Calculated properties

Task: estimate the r²SCAN+rVV10 result for one HCl molecule in amorphous SiOC (9 at.% C, no H, modeled as Si42C10O64) (one amorphous cell, at its Si10C1O9 ring bottleneck, nearest atom 2.32 Å from the center in the gas-free matrix, minimum penetrant–matrix distance H–O 1.65 Å) (remark: the glass is a bond-switching model; for the intact gas, which may also react with the glass; the top is approximate, as no saddle converged).
Answer: distance covered in the barrier-crossing hop 4.9 Å, greatest start-to-end displacement of an atom of the glass matrix in the activated hop 0.3 Å, single-hop migration barrier from the shallower site (coarser settings) 0.87 eV and saddle-point energy of that single hop relative to its lower-energy endpoint (lower-precision settings) 1.00 eV

Task: estimate the r²SCAN+rVV10 result for one NH3 molecule in amorphous SiO2 structure of typical density obtained via bond-switching moves (at the bottleneck of one simulation cell, within a ring of 9 Si and 9 O, centered 2.46 Å from the nearest atom of the unperturbed glass, shortest contact H···O 2.33 Å) (remark: the glass is a bond-switching model).
Answer: distance covered in the barrier-crossing hop 2.5 Å, greatest start-to-end displacement of an atom of the glass matrix in the activated hop 0.4 Å, single-hop migration barrier from the shallower site (coarser settings) 0.31 eV and saddle-point energy of that single hop relative to its lower-energy endpoint (lower-precision settings) 0.40 eV

Task: estimate the r²SCAN+rVV10 result for one N2 molecule in hydrogenated a-SiCN containing 21 atom % H (Si46N32C26H28 supercell) (at the bottleneck of one cell, ring of 11 Si, 5 C and 6 N atoms, centered 1.77 Å from the nearest atom of the unperturbed glass, shortest contact N–H 2.08 Å) (remark: the glass is a bond-switching model; for the intact gas, which may also react with the glass; the top is approximate, as no saddle converged).
Answer: distance covered in the barrier-crossing hop 5.2 Å, greatest start-to-end displacement of an atom of the glass matrix in the activated hop 0.2 Å, single-hop migration barrier from the shallower site (coarser settings) 0.60 eV and saddle-point energy of that single hop relative to its lower-energy endpoint (lower-precision settings) 0.73 eV

Q: What does r²SCAN+rVV10 give for one H2O molecule in organosilicate glass (SiCOH) with one methyl group to each Si (modelled as Si22C22O33H66) (at one cell's bottleneck, centred 1.71 Å from the nearest atom of the undisturbed glass, closest contact H to O 1.87 Å) (remark: the glass is a bond-switching model; a lower path may be missing)?
A: The distance covered in the barrier-crossing hop is 4.9 Å, the greatest start-to-end displacement of an atom of the glass matrix in the activated hop is 2.0 Å, the single-hop migration barrier from the shallower site (coarser settings) is 0.13 eV and the saddle-point energy of that single hop relative to its lower-energy endpoint (lower-precision settings) is 0.39 eV.

Q: What does r²SCAN+rVV10 give for one triplet O2 molecule in Si32P4O74 model of phosphosilicate glass with one phosphorus atom per eight silicon atoms (at the bottleneck of one simulation cell, centered 2.11 Å from the nearest atom of the unperturbed glass, shortest guest–host contact O···O 2.49 Å) (remark: the glass is a bond-switching model; the search can miss sites where the gas takes an electron or reacts)?
A: The distance covered in the barrier-crossing hop is 7.5 Å, the greatest start-to-end displacement of an atom of the glass matrix in the activated hop is 0.0 Å, the single-hop migration barrier from the shallower site (coarser settings) is 0.86 eV and the saddle-point energy of that single hop relative to its lower-energy endpoint (lower-precision settings) is 0.87 eV.

Q: What does r²SCAN+rVV10 give for one H2 molecule in amorphous ZrO2 (at one cell's bottleneck, in a ring of 4 Zr and 4 O atoms, centred 0.8 Å from the nearest atom of the undisturbed glass, closest contact H to O 1.92 Å) (remark: a learned potential made the glass; bonds of the glass change; for the intact gas, which may also react with the glass)?
A: The distance covered in the barrier-crossing hop is 5.0 Å, the greatest start-to-end displacement of an atom of the glass matrix in the activated hop is 3.2 Å, the single-hop migration barrier from the shallower site (coarser settings) is 0.84 eV and the saddle-point energy of that single hop relative to its lower-energy endpoint (lower-precision settings) is 1.98 eV.

Task: estimate the r²SCAN+rVV10 result for one triplet O2 molecule in Al2SiO5 (amorphous) (at one cell's bottleneck, in a ring of 2 Al, 3 Si and 5 O atoms, centred 1.64 Å from the nearest atom of the undisturbed glass, closest contact O to Al 2.01 Å) (remark: a learned potential made the glass; the search can miss sites where the gas takes an electron or reacts).
Answer: distance covered in the barrier-crossing hop 3.3 Å, greatest start-to-end displacement of an atom of the glass matrix in the activated hop 0.6 Å, single-hop migration barrier from the shallower site (coarser settings) 0.21 eV and saddle-point energy of that single hop relative to its lower-energy endpoint (lower-precision settings) 1.96 eV

Task: estimate the r²SCAN+rVV10 result for one triplet O2 molecule in Si44N62H26 model of a-SiN:H with 20% hydrogen content (bottleneck site of one supercell, within a ring formed by 7 Si and 7 N atoms, centred 1.27 Å from the closest atom of the undistorted network, shortest contact O···H = 1.76 Å) (remark: the glass is a bond-switching model; the search can miss sites where the gas takes an electron or reacts; for the intact gas, which may also react with the glass; the gas is partly an ion, which semilocal DFT favours; some of the gas's spin passes to the glass).
Answer: distance covered in the barrier-crossing hop 6.5 Å, greatest start-to-end displacement of an atom of the glass matrix in the activated hop 1.3 Å, single-hop migration barrier from the shallower site (coarser settings) 2.85 eV and saddle-point energy of that single hop relative to its lower-energy endpoint (lower-precision settings) 3.25 eV

Q: What does r²SCAN+rVV10 give for one He atom in Si4O5N2 (amorphous) (one amorphous cell, at its Si6N3O3 ring bottleneck, nearest atom 2.04 Å from the center in the gas-free matrix, minimum penetrant–matrix distance He–O 2.27 Å) (remark: a learned potential made the glass)?
A: The distance covered in the barrier-crossing hop is 4.3 Å, the greatest start-to-end displacement of an atom of the glass matrix in the activated hop is 0.2 Å, the single-hop migration barrier from the shallower site (coarser settings) is 0.12 eV and the saddle-point energy of that single hop relative to its lower-energy endpoint (lower-precision settings) is 0.31 eV.

Task: estimate the r²SCAN+rVV10 result for one HCl molecule in organosilica glass (SiCOH) with Si:CH3 = 3:2 (model composition Si27C18O45H54) (one amorphous cell, at the diffusion path's bottleneck, nearest atom 1.39 Å from its center in the gas-free matrix, minimum penetrant–matrix distance H–O 1.99 Å) (remark: the glass is a bond-switching model).
Answer: distance covered in the barrier-crossing hop 7.4 Å, greatest start-to-end displacement of an atom of the glass matrix in the activated hop 1.1 Å, single-hop migration barrier from the shallower site (coarser settings) 0.69 eV and saddle-point energy of that single hop relative to its lower-energy endpoint (lower-precision settings) 0.78 eV

Q: What does r²SCAN+rVV10 give for one CH4 molecule in hydrogen-containing amorphous carbon (36 at.% H, cell formula C96H54) (at the bottleneck of one cell, 28-membered C ring, centered 1.35 Å from the nearest atom of the unperturbed glass, shortest contact H–H 1.75 Å) (remark: the glass is a bond-switching model)?
A: The distance covered in the barrier-crossing hop is 6.7 Å, the greatest start-to-end displacement of an atom of the glass matrix in the activated hop is 0.9 Å, the single-hop migration barrier from the shallower site (coarser settings) is 1.19 eV and the saddle-point energy of that single hop relative to its lower-energy endpoint (lower-precision settings) is 1.83 eV.

Task: estimate the r²SCAN+rVV10 result for one H2 molecule in low-k organosilicate glass (SiCOH) with a 1:3 CH3:Si ratio (Si30C10O55H30 supercell) (permeation bottleneck of one glass cell, within a ring comprising 13 silicon and 13 oxygen atoms, nearest atom of the undisturbed matrix 1.55 Å from the centre, shortest contact 2.10 Å, H to H) (remark: the glass is a bond-switching model).
Answer: distance covered in the barrier-crossing hop 5.4 Å, greatest start-to-end displacement of an atom of the glass matrix in the activated hop 0.2 Å, single-hop migration barrier from the shallower site (coarser settings) 0.23 eV and saddle-point energy of that single hop relative to its lower-energy endpoint (lower-precision settings) 0.32 eV